Relaxed structures from a DFT study of these cases, among others:
- the reaction 1/2 Cl2(g) → Cl(surface) on initially bare Ge(100), with buckled dimers (p(2×2)), after adsorbing 1.6 Cl per nm²
- the reaction Cl(g) → Cl(surface) on initially bare Ge(100), with buckled dimers (p(2×2)), after adsorbing 1.6 Cl per nm²
- the reaction HCl(g) → Cl(surface) + 1/2 H2(g) on initially bare Ge(100), with buckled dimers (p(2×2)), after adsorbing 1.6 Cl per nm²
- the removal of one surface atom as GeCl(g) on initially bare Ge(100), with buckled dimers (p(2×2)), after adsorbing 1.6 Cl per nm²
- the removal of one surface atom as GeCl2(g) on initially bare Ge(100), with buckled dimers (p(2×2)), after adsorbing 1.6 Cl per nm²
- the removal of one surface atom as Ge(g) on bare Ge(100), with buckled dimers (p(2×2))
- the reaction 1/2 Cl2(g) → Cl(surface) on initially bare Ge(100), with buckled dimers (p(2×2)), after adsorbing 3.1 Cl per nm²
- the reaction Cl(g) → Cl(surface) on initially bare Ge(100), with buckled dimers (p(2×2)), after adsorbing 3.1 Cl per nm²

They can include metastable forms and reference structures, such as a clean host or a free molecule. Learned potentials proposed many of the starting structures, and made any amorphous part.

The surface at one coverage (Cl2Ge56H16), relaxed in r2SCAN+rVV10 with the first 32 atoms held:
74
Lattice="11.3135 0 0 0 11.3135 0 0 0 29" pbc="T T F"
H 3.683 0.842 2.007
H 9.322 0.855 2
H 4.815 1.974 2.007
H 10.459 1.992 2
H 0.855 3.665 2
H 6.498 3.683 2.007
H 1.992 4.802 2
H 7.63 4.815 2.007
H 3.665 6.511 2
H 9.34 6.498 2.007
H 4.802 7.649 2
H 10.472 7.63 2.007
H 0.842 9.34 2.007
H 6.511 9.322 2
H 1.974 10.472 2.007
H 7.649 10.459 2
Ge 2.828 0 2.938
Ge 8.485 0 2.938
Ge 0 2.828 2.938
Ge 5.657 2.828 2.938
Ge 2.828 5.657 2.938
Ge 8.485 5.657 2.938
Ge 0 8.485 2.938
Ge 5.657 8.485 2.938
Ge 1.414 1.414 4.353
Ge 7.071 1.414 4.353
Ge 4.243 4.243 4.353
Ge 9.899 4.243 4.353
Ge 1.414 7.071 4.353
Ge 7.071 7.071 4.353
Ge 4.243 9.899 4.353
Ge 9.899 9.899 4.353
Ge 11.302 0.009 5.756
Ge 8.522 2.79 5.758
Ge 2.792 2.864 5.76
Ge 0.004 5.653 5.767
Ge 5.647 5.668 5.757
Ge 2.867 8.448 5.758
Ge 8.441 8.529 5.765
Ge 5.673 11.298 5.761
Ge 4.23 1.427 7.08
Ge 7.086 4.226 7.081
Ge 9.873 7.097 7.099
Ge 1.431 9.885 7.08
Ge 9.911 1.388 7.252
Ge 1.399 4.258 7.255
Ge 4.269 7.06 7.252
Ge 7.054 9.916 7.276
Ge 5.686 2.803 8.453
Ge 8.482 5.648 8.484
Ge 0.009 8.489 8.483
Ge 2.853 11.284 8.453
Ge 8.489 0.01 8.733
Ge 11.293 2.839 8.699
Ge 2.817 5.678 8.699
Ge 5.647 8.482 8.733
Ge 1.47 1.351 9.995
Ge 7.094 1.577 10.05
Ge 4.306 4.188 9.995
Ge 4.08 9.877 10.05
Ge 9.748 4.206 10.078
Ge 7.229 7.115 10.077
Ge 1.451 7.222 10.076
Ge 9.856 9.741 10.077
Ge 6.444 4.957 10.883
Ge 10.622 6.348 10.855
Ge 0.701 10.527 10.883
Ge 5.208 0.448 11.159
Ge 3.424 2.233 11.203
Ge 8.078 3.216 11.704
Ge 8.929 8.042 11.694
Ge 2.441 8.892 11.703
Cl 2.876 2.78 13.24
Cl 5.683 11.287 13.234

The surface at one coverage (Cl4Ge56H16), relaxed in r2SCAN+rVV10 with the first 32 atoms held:
76
Lattice="11.3135 0 0 0 11.3135 0 0 0 29" pbc="T T F"
H 3.683 0.842 2.007
H 9.322 0.855 2
H 4.815 1.974 2.007
H 10.459 1.992 2
H 0.855 3.665 2
H 6.498 3.683 2.007
H 1.992 4.802 2
H 7.63 4.815 2.007
H 3.665 6.511 2
H 9.34 6.498 2.007
H 4.802 7.649 2
H 10.472 7.63 2.007
H 0.842 9.34 2.007
H 6.511 9.322 2
H 1.974 10.472 2.007
H 7.649 10.459 2
Ge 2.828 0 2.938
Ge 8.485 0 2.938
Ge 0 2.828 2.938
Ge 5.657 2.828 2.938
Ge 2.828 5.657 2.938
Ge 8.485 5.657 2.938
Ge 0 8.485 2.938
Ge 5.657 8.485 2.938
Ge 1.414 1.414 4.353
Ge 7.071 1.414 4.353
Ge 4.243 4.243 4.353
Ge 9.899 4.243 4.353
Ge 1.414 7.071 4.353
Ge 7.071 7.071 4.353
Ge 4.243 9.899 4.353
Ge 9.899 9.899 4.353
Ge 5.619 0.037 5.762
Ge 2.845 2.811 5.76
Ge 8.469 2.845 5.76
Ge 5.694 5.62 5.762
Ge 11.284 5.682 5.76
Ge 2.822 8.496 5.761
Ge 8.492 8.474 5.76
Ge 0.03 11.288 5.759
Ge 9.91 1.411 7.088
Ge 1.404 4.245 7.088
Ge 4.259 7.055 7.091
Ge 7.055 9.915 7.091
Ge 9.881 7.073 7.244
Ge 1.433 9.898 7.245
Ge 4.237 1.435 7.266
Ge 7.075 4.221 7.265
Ge 8.458 0.026 8.458
Ge 0.001 2.827 8.468
Ge 2.855 5.631 8.458
Ge 5.659 8.483 8.497
Ge 5.656 2.828 8.745
Ge 8.47 5.672 8.713
Ge 0 8.487 8.674
Ge 2.843 11.299 8.716
Ge 1.354 1.469 10.012
Ge 9.96 4.188 10.006
Ge 1.484 7.021 9.998
Ge 9.83 9.952 10
Ge 7.049 1.248 10.052
Ge 4.262 4.408 10.053
Ge 6.907 7.016 10.099
Ge 4.41 9.951 10.095
Ge 3.616 7.791 10.894
Ge 7.698 9.179 10.895
Ge 10.747 0.551 11.242
Ge 8.938 2.311 11.211
Ge 2.371 3.351 11.214
Ge 0.561 5.11 11.237
Ge 5.24 6.031 11.723
Ge 6.074 10.937 11.722
Cl 2.864 2.842 13.264
Cl 8.434 2.836 13.253
Cl 0.061 5.698 13.262
Cl 11.236 11.279 13.27

The surface at one coverage (Cl6Ge56H16), relaxed in r2SCAN+rVV10 with the first 32 atoms held:
78
Lattice="11.3135 0 0 0 11.3135 0 0 0 29" pbc="T T F"
H 3.683 0.842 2.007
H 9.322 0.855 2
H 4.815 1.974 2.007
H 10.459 1.992 2
H 0.855 3.665 2
H 6.498 3.683 2.007
H 1.992 4.802 2
H 7.63 4.815 2.007
H 3.665 6.511 2
H 9.34 6.498 2.007
H 4.802 7.649 2
H 10.472 7.63 2.007
H 0.842 9.34 2.007
H 6.511 9.322 2
H 1.974 10.472 2.007
H 7.649 10.459 2
Ge 2.828 0 2.938
Ge 8.485 0 2.938
Ge 0 2.828 2.938
Ge 5.657 2.828 2.938
Ge 2.828 5.657 2.938
Ge 8.485 5.657 2.938
Ge 0 8.485 2.938
Ge 5.657 8.485 2.938
Ge 1.414 1.414 4.353
Ge 7.071 1.414 4.353
Ge 4.243 4.243 4.353
Ge 9.899 4.243 4.353
Ge 1.414 7.071 4.353
Ge 7.071 7.071 4.353
Ge 4.243 9.899 4.353
Ge 9.899 9.899 4.353
Ge 11.288 0.022 5.763
Ge 2.812 2.845 5.753
Ge 8.504 2.808 5.763
Ge 0.018 5.639 5.758
Ge 5.634 5.682 5.763
Ge 2.848 8.466 5.763
Ge 8.465 8.505 5.759
Ge 5.684 11.286 5.759
Ge 4.246 1.411 7.083
Ge 7.069 4.248 7.097
Ge 9.9 7.071 7.096
Ge 1.409 9.902 7.097
Ge 1.418 4.239 7.231
Ge 9.887 1.407 7.259
Ge 4.25 7.083 7.259
Ge 7.078 9.892 7.253
Ge 5.679 2.792 8.468
Ge 8.489 5.654 8.472
Ge 0.002 8.481 8.472
Ge 2.865 11.291 8.468
Ge 8.459 0.011 8.726
Ge 0.006 2.835 8.687
Ge 2.822 5.651 8.687
Ge 5.646 8.512 8.726
Ge 1.471 1.349 10.014
Ge 4.308 4.185 10.014
Ge 9.837 4.294 10.014
Ge 7.132 7.009 10.009
Ge 1.363 7.133 10.013
Ge 9.962 9.838 10.009
Ge 6.897 1.386 10.072
Ge 4.271 10.073 10.072
Ge 3.615 2.042 10.934
Ge 7.962 3.276 11.223
Ge 6.22 5.099 11.247
Ge 2.381 9.008 11.223
Ge 0.558 10.75 11.247
Ge 10.799 6.171 11.265
Ge 9.013 7.957 11.262
Ge 5.307 0.35 11.751
Cl 0.075 0.012 13.27
Cl 8.46 2.792 13.269
Cl 0.023 5.634 13.284
Cl 5.645 5.582 13.27
Cl 2.864 8.51 13.269
Cl 8.473 8.497 13.279

The surface at one coverage (Cl8Ge56H16), relaxed in r2SCAN+rVV10 with the first 32 atoms held:
80
Lattice="11.3135 0 0 0 11.3135 0 0 0 29" pbc="T T F"
H 3.683 0.842 2.007
H 9.322 0.855 2
H 4.815 1.974 2.007
H 10.459 1.992 2
H 0.855 3.665 2
H 6.498 3.683 2.007
H 1.992 4.802 2
H 7.63 4.815 2.007
H 3.665 6.511 2
H 9.34 6.498 2.007
H 4.802 7.649 2
H 10.472 7.63 2.007
H 0.842 9.34 2.007
H 6.511 9.322 2
H 1.974 10.472 2.007
H 7.649 10.459 2
Ge 2.828 0 2.938
Ge 8.485 0 2.938
Ge 0 2.828 2.938
Ge 5.657 2.828 2.938
Ge 2.828 5.657 2.938
Ge 8.485 5.657 2.938
Ge 0 8.485 2.938
Ge 5.657 8.485 2.938
Ge 1.414 1.414 4.353
Ge 7.071 1.414 4.353
Ge 4.243 4.243 4.353
Ge 9.899 4.243 4.353
Ge 1.414 7.071 4.353
Ge 7.071 7.071 4.353
Ge 4.243 9.899 4.353
Ge 9.899 9.899 4.353
Ge 11.296 0.018 5.758
Ge 2.807 2.85 5.758
Ge 8.506 2.807 5.758
Ge 0.018 5.639 5.758
Ge 5.639 5.675 5.758
Ge 2.849 8.464 5.758
Ge 8.464 8.506 5.758
Ge 5.675 11.296 5.758
Ge 4.242 1.416 7.09
Ge 7.073 4.242 7.09
Ge 9.899 7.073 7.09
Ge 1.416 9.899 7.09
Ge 9.901 1.413 7.242
Ge 1.413 4.244 7.242
Ge 4.244 7.07 7.242
Ge 7.07 9.901 7.242
Ge 2.829 0.001 8.461
Ge 5.657 2.829 8.461
Ge 8.486 5.658 8.461
Ge 0.001 8.486 8.461
Ge 8.485 0 8.694
Ge 0 2.829 8.694
Ge 2.828 5.657 8.694
Ge 5.657 8.486 8.694
Ge 1.478 1.351 10.002
Ge 7.007 1.478 10.002
Ge 4.306 4.179 10.002
Ge 9.835 4.306 10.002
Ge 7.134 7.008 10.002
Ge 1.35 7.135 10.002
Ge 9.963 9.836 10.002
Ge 4.179 9.963 10.002
Ge 5.134 0.523 11.255
Ge 3.351 2.306 11.255
Ge 7.962 3.352 11.255
Ge 6.179 5.135 11.255
Ge 10.791 6.179 11.256
Ge 9.008 7.962 11.255
Ge 2.305 9.008 11.255
Ge 0.522 10.791 11.255
Cl 11.311 0.006 13.271
Cl 2.826 2.834 13.271
Cl 8.49 2.825 13.271
Cl 0.006 5.652 13.272
Cl 5.655 5.663 13.272
Cl 2.834 8.482 13.271
Cl 8.484 8.491 13.271
Cl 5.662 11.309 13.272

The surface at one coverage (Cl10Ge56H16), relaxed in r2SCAN+rVV10 with the first 32 atoms held:
82
Lattice="11.3135 0 0 0 11.3135 0 0 0 29" pbc="T T F"
H 3.683 0.842 2.007
H 9.322 0.855 2
H 4.815 1.974 2.007
H 10.459 1.992 2
H 0.855 3.665 2
H 6.498 3.683 2.007
H 1.992 4.802 2
H 7.63 4.815 2.007
H 3.665 6.511 2
H 9.34 6.498 2.007
H 4.802 7.649 2
H 10.472 7.63 2.007
H 0.842 9.34 2.007
H 6.511 9.322 2
H 1.974 10.472 2.007
H 7.649 10.459 2
Ge 2.828 0 2.938
Ge 8.485 0 2.938
Ge 0 2.828 2.938
Ge 5.657 2.828 2.938
Ge 2.828 5.657 2.938
Ge 8.485 5.657 2.938
Ge 0 8.485 2.938
Ge 5.657 8.485 2.938
Ge 1.414 1.414 4.353
Ge 7.071 1.414 4.353
Ge 4.243 4.243 4.353
Ge 9.899 4.243 4.353
Ge 1.414 7.071 4.353
Ge 7.071 7.071 4.353
Ge 4.243 9.899 4.353
Ge 9.899 9.899 4.353
Ge 11.292 0.008 5.764
Ge 2.82 2.832 5.763
Ge 8.502 2.815 5.753
Ge 0.024 5.63 5.756
Ge 5.662 5.665 5.764
Ge 2.839 8.475 5.752
Ge 8.445 8.531 5.76
Ge 5.67 11.299 5.776
Ge 4.251 1.419 7.138
Ge 7.093 4.229 7.134
Ge 9.881 7.073 7.056
Ge 1.411 9.894 7.123
Ge 9.862 1.393 7.226
Ge 1.416 4.223 7.235
Ge 4.268 7.106 7.197
Ge 7.064 9.917 7.284
Ge 2.811 0.004 8.506
Ge 5.682 2.827 8.526
Ge 8.479 5.732 8.49
Ge 11.24 8.478 8.466
Ge 2.936 5.601 8.601
Ge 11.305 2.767 8.661
Ge 5.662 8.473 8.717
Ge 8.466 0.04 8.757
Ge 1.462 7.131 9.803
Ge 9.738 4.206 9.91
Ge 4.458 4.314 10.029
Ge 9.958 9.849 10.04
Ge 4.19 9.977 10.037
Ge 1.446 1.352 10.06
Ge 6.984 6.866 10.058
Ge 7.024 1.543 10.156
Cl 0.209 5.529 10.997
Ge 3.308 2.484 11.158
Ge 5.001 0.636 11.316
Ge 8.486 8.35 11.291
Ge 2.312 8.946 11.266
Ge 0.543 10.738 11.318
Ge 7.819 3.575 11.389
Ge 5.972 5.335 11.778
Cl 7.167 9.681 12.381
Cl 9.514 7.329 12.9
Cl 2.868 3.128 13.175
Cl 2.803 8.242 13.235
Cl 0.096 11.073 13.387
Cl 4.963 0.309 13.452
Ge 8.735 3.087 13.602
Cl 10.876 3.318 13.564
Cl 8.309 1.157 14.411
Cl 7.98 4.523 15.005

The surface at one coverage (Cl10Ge56H16), relaxed in r2SCAN+rVV10 with the first 32 atoms held:
82
Lattice="11.3135 0 0 0 11.3135 0 0 0 29" pbc="T T F"
H 3.683 0.842 2.007
H 9.322 0.855 2
H 4.815 1.974 2.007
H 10.459 1.992 2
H 0.855 3.665 2
H 6.498 3.683 2.007
H 1.992 4.802 2
H 7.63 4.815 2.007
H 3.665 6.511 2
H 9.34 6.498 2.007
H 4.802 7.649 2
H 10.472 7.63 2.007
H 0.842 9.34 2.007
H 6.511 9.322 2
H 1.974 10.472 2.007
H 7.649 10.459 2
Ge 2.828 0 2.938
Ge 8.485 0 2.938
Ge 0 2.828 2.938
Ge 5.657 2.828 2.938
Ge 2.828 5.657 2.938
Ge 8.485 5.657 2.938
Ge 0 8.485 2.938
Ge 5.657 8.485 2.938
Ge 1.414 1.414 4.353
Ge 7.071 1.414 4.353
Ge 4.243 4.243 4.353
Ge 9.899 4.243 4.353
Ge 1.414 7.071 4.353
Ge 7.071 7.071 4.353
Ge 4.243 9.899 4.353
Ge 9.899 9.899 4.353
Ge 5.687 11.288 5.749
Ge 11.311 0.02 5.758
Ge 8.505 2.807 5.753
Ge 2.784 2.866 5.769
Ge 0.012 5.641 5.767
Ge 5.65 5.652 5.758
Ge 2.836 8.478 5.75
Ge 8.473 8.497 5.774
Ge 4.232 1.401 7.056
Ge 7.084 4.219 7.123
Ge 9.916 7.072 7.131
Ge 1.42 9.909 7.121
Ge 9.93 1.448 7.222
Ge 4.214 7.044 7.186
Ge 7.076 9.907 7.249
Ge 1.382 4.253 7.283
Ge 2.857 0.033 8.489
Ge 5.597 2.803 8.46
Ge 8.514 5.622 8.499
Ge 0.014 8.505 8.509
Ge 5.621 8.452 8.614
Ge 8.569 0.002 8.658
Ge 2.778 5.72 8.694
Ge 11.289 2.828 8.768
Ge 7.086 1.518 9.913
Ge 4.286 4.228 9.934
Ge 7.112 7.017 9.925
Ge 3.97 9.714 9.924
Ge 1.443 1.278 10.036
Ge 1.453 7.296 10.089
Ge 10.025 9.906 10.054
Ge 9.82 4.325 10.159
Cl 5.841 11.136 10.956
Ge 6.107 5.205 11.221
Ge 8.925 8.047 11.17
Ge 2.908 2.764 11.305
Ge 10.778 6.358 11.291
Ge 7.857 3.383 11.404
Ge 0.696 10.647 11.352
Ge 2.517 8.874 11.808
Cl 1.593 4.086 12.4
Cl 4.066 1.847 12.881
Cl 5.292 5.943 13.079
Cl 8.225 8.49 13.163
Cl 0.107 0.087 13.299
Cl 11.06 6.39 13.441
Cl 7.915 0.496 13.715
Ge 8.163 2.623 13.714
Cl 10.086 3.103 14.494
Cl 6.728 3.415 15.074

A gas (Cl3Ge, net moment 1 μB), relaxed in r2SCAN+rVV10:
4
Cl3Ge
Ge 0 -0.037 -0.56
Cl 1.748 -0.995 0.251
Cl 0.001 2.024 0.053
Cl -1.748 -0.992 0.255

The surface at one coverage (Cl12Ge56H16), relaxed in r2SCAN+rVV10 with the first 32 atoms held:
84
Lattice="11.3135 0 0 0 11.3135 0 0 0 29" pbc="T T F"
H 3.683 0.842 2.007
H 9.322 0.855 2
H 4.815 1.974 2.007
H 10.459 1.992 2
H 0.855 3.665 2
H 6.498 3.683 2.007
H 1.992 4.802 2
H 7.63 4.815 2.007
H 3.665 6.511 2
H 9.34 6.498 2.007
H 4.802 7.649 2
H 10.472 7.63 2.007
H 0.842 9.34 2.007
H 6.511 9.322 2
H 1.974 10.472 2.007
H 7.649 10.459 2
Ge 2.828 0 2.938
Ge 8.485 0 2.938
Ge 0 2.828 2.938
Ge 5.657 2.828 2.938
Ge 2.828 5.657 2.938
Ge 8.485 5.657 2.938
Ge 0 8.485 2.938
Ge 5.657 8.485 2.938
Ge 1.414 1.414 4.353
Ge 7.071 1.414 4.353
Ge 4.243 4.243 4.353
Ge 9.899 4.243 4.353
Ge 1.414 7.071 4.353
Ge 7.071 7.071 4.353
Ge 4.243 9.899 4.353
Ge 9.899 9.899 4.353
Ge 2.804 8.52 5.684
Ge 5.662 -0.001 5.793
Ge 11.309 0.002 5.763
Ge 2.809 2.847 5.754
Ge 8.515 2.817 5.776
Ge 11.293 5.626 5.8
Ge 5.69 5.654 5.765
Ge 8.477 8.474 5.76
Ge 4.231 7.152 7.033
Ge 1.405 9.871 7.128
Ge 9.939 1.416 7.226
Ge 4.221 1.453 7.158
Ge 1.413 4.217 7.237
Ge 7.135 4.245 7.205
Ge 9.81 7.013 7.199
Ge 7.087 9.863 7.212
Ge 2.872 5.762 8.453
Ge 11.293 8.409 8.488
Ge 2.823 11.295 8.505
Ge 5.623 2.901 8.569
Ge 5.62 8.438 8.578
Ge 8.497 11.306 8.614
Ge 0.059 2.761 8.746
Ge 8.493 5.624 8.8
Ge 4.6 4.772 9.841
Ge 7.043 1.456 9.933
Ge 6.403 6.524 9.926
Ge 1.463 7.108 9.945
Ge 4.265 9.944 9.936
Ge 10.03 9.899 9.923
Ge 1.512 1.255 10.144
Ge 10.092 4.275 10.216
Cl 8.826 8.576 11.151
Ge 2.441 8.967 11.187
Ge 5.3 0.402 11.279
Ge 0.57 10.621 11.326
Ge 8.421 2.856 11.365
Ge 0.759 5.307 11.44
Ge 3.292 1.858 11.766
Ge 3.115 4.279 11.768
Cl 6.168 7.165 11.986
Cl 6.817 3.808 12.491
Cl 9.454 1.564 12.73
Cl 3.064 8.493 13.181
Cl 6.069 10.997 13.151
Cl 11.284 10.398 13.383
Cl 9.161 5.941 13.552
Cl 2.699 1.116 13.702
Cl 3.681 5.053 13.697
Ge 11.278 5.625 13.748
Cl 0.256 3.722 14.688
Cl 0.642 7.099 15.119

The surface at one coverage (Cl12Ge56H16), relaxed in r2SCAN+rVV10 with the first 32 atoms held:
84
Lattice="11.3135 0 0 0 11.3135 0 0 0 29" pbc="T T F"
H 3.683 0.842 2.007
H 9.322 0.855 2
H 4.815 1.974 2.007
H 10.459 1.992 2
H 0.855 3.665 2
H 6.498 3.683 2.007
H 1.992 4.802 2
H 7.63 4.815 2.007
H 3.665 6.511 2
H 9.34 6.498 2.007
H 4.802 7.649 2
H 10.472 7.63 2.007
H 0.842 9.34 2.007
H 6.511 9.322 2
H 1.974 10.472 2.007
H 7.649 10.459 2
Ge 2.828 0 2.938
Ge 8.485 0 2.938
Ge 0 2.828 2.938
Ge 5.657 2.828 2.938
Ge 2.828 5.657 2.938
Ge 8.485 5.657 2.938
Ge 0 8.485 2.938
Ge 5.657 8.485 2.938
Ge 1.414 1.414 4.353
Ge 7.071 1.414 4.353
Ge 4.243 4.243 4.353
Ge 9.899 4.243 4.353
Ge 1.414 7.071 4.353
Ge 7.071 7.071 4.353
Ge 4.243 9.899 4.353
Ge 9.899 9.899 4.353
Ge 2.847 2.796 5.712
Ge 2.846 8.468 5.749
Ge 8.452 8.487 5.744
Ge 11.293 0.034 5.782
Ge 8.501 2.837 5.76
Ge 5.694 5.666 5.796
Ge 11.305 5.658 5.776
Ge 5.639 11.308 5.766
Ge 1.47 4.198 7.097
Ge 1.419 9.892 7.114
Ge 4.197 1.389 7.169
Ge 9.895 1.485 7.238
Ge 7.175 4.277 7.213
Ge 4.254 7.081 7.204
Ge 9.833 7.084 7.165
Ge 7.026 9.868 7.18
Ge 5.658 2.857 8.455
Ge 2.847 5.603 8.546
Ge 11.309 8.493 8.489
Ge 8.445 11.294 8.545
Ge 0.067 2.926 8.627
Ge 2.752 11.268 8.601
Ge 5.591 8.513 8.689
Ge 8.552 5.691 8.767
Ge 1.14 6.793 9.818
Ge 6.867 1.298 9.854
Ge 9.913 9.925 9.911
Ge 1.356 1.391 10.044
Ge 4.266 4.163 9.971
Ge 10.673 4.906 9.962
Ge 6.945 7.025 10.107
Ge 4.032 9.812 10.152
Cl 8.217 2.65 10.899
Ge 3.272 2.312 11.218
Ge 5.029 0.518 11.343
Ge 8.533 8.464 11.253
Ge 2.476 8.212 11.381
Ge 5.506 5.598 11.546
Ge 11.251 11.272 11.469
Cl 10.903 4.12 11.971
Cl 9.864 7.115 12.303
Cl 7.783 9.813 12.73
Ge 1.252 9.747 12.828
Ge 3.946 6.973 12.853
Cl 10.207 1.017 13.024
Cl 6.682 4.627 13.068
Cl 2.872 3.012 13.203
Cl 5.785 0.836 13.339
Cl 2.787 10.969 13.722
Cl 5.176 8.295 14.008
Cl 2.66 6.058 14.305
Cl 0.192 9.002 14.525

The surface at one coverage (Cl16Ge56H16), relaxed in r2SCAN+rVV10 with the first 32 atoms held:
88
Lattice="11.3135 0 0 0 11.3135 0 0 0 29" pbc="T T F"
H 3.683 0.842 2.007
H 9.322 0.855 2
H 4.815 1.974 2.007
H 10.459 1.992 2
H 0.855 3.665 2
H 6.498 3.683 2.007
H 1.992 4.802 2
H 7.63 4.815 2.007
H 3.665 6.511 2
H 9.34 6.498 2.007
H 4.802 7.649 2
H 10.472 7.63 2.007
H 0.842 9.34 2.007
H 6.511 9.322 2
H 1.974 10.472 2.007
H 7.649 10.459 2
Ge 2.828 0 2.938
Ge 8.485 0 2.938
Ge 0 2.828 2.938
Ge 5.657 2.828 2.938
Ge 2.828 5.657 2.938
Ge 8.485 5.657 2.938
Ge 0 8.485 2.938
Ge 5.657 8.485 2.938
Ge 1.414 1.414 4.353
Ge 7.071 1.414 4.353
Ge 4.243 4.243 4.353
Ge 9.899 4.243 4.353
Ge 1.414 7.071 4.353
Ge 7.071 7.071 4.353
Ge 4.243 9.899 4.353
Ge 9.899 9.899 4.353
Ge 8.527 2.79 5.694
Ge 2.871 8.446 5.694
Ge 11.309 0.015 5.764
Ge 2.795 2.851 5.777
Ge 0.007 5.643 5.809
Ge 5.652 5.672 5.764
Ge 8.452 8.508 5.777
Ge 5.664 11.3 5.809
Ge 7.132 4.199 7.032
Ge 1.475 9.855 7.032
Ge 4.211 1.436 7.165
Ge 9.881 1.447 7.202
Ge 4.225 7.104 7.203
Ge 9.868 7.093 7.165
Ge 1.408 4.224 7.302
Ge 7.064 9.881 7.302
Ge 5.693 2.874 8.461
Ge 8.42 5.643 8.506
Ge 0.036 8.531 8.461
Ge 2.763 11.3 8.506
Ge 8.464 0.066 8.682
Ge 2.807 5.723 8.682
Ge 11.208 2.873 8.752
Ge 5.551 8.53 8.752
Ge 0.898 0.875 9.806
Ge 4.785 4.722 9.759
Ge 6.554 6.532 9.806
Ge 10.442 10.379 9.759
Ge 7.003 1.535 10.003
Ge 1.346 7.191 10.003
Ge 9.74 4.372 10.119
Ge 4.083 10.028 10.119
Ge 5.654 0.072 11.428
Ge 11.31 5.729 11.429
Ge 8.367 2.895 11.529
Ge 2.71 8.551 11.529
Cl 4.689 3.722 11.713
Cl 10.346 9.378 11.713
Cl 1.836 0.878 11.772
Cl 1.473 4.164 11.829
Cl 7.492 6.534 11.773
Cl 7.13 9.82 11.828
Cl 9.843 1.384 12.147
Cl 4.186 7.041 12.147
Ge 5.597 1.095 13.706
Ge 11.252 6.753 13.707
Ge 7.258 2.974 13.777
Ge 1.6 8.632 13.777
Cl 3.703 1.8 14.422
Cl 9.358 7.459 14.421
Cl 6.343 4.753 14.528
Cl 0.685 10.411 14.527
Cl 0.577 5.245 15.086
Cl 6.236 10.9 15.085
Cl 8.768 2.496 15.222
Cl 3.109 8.154 15.223
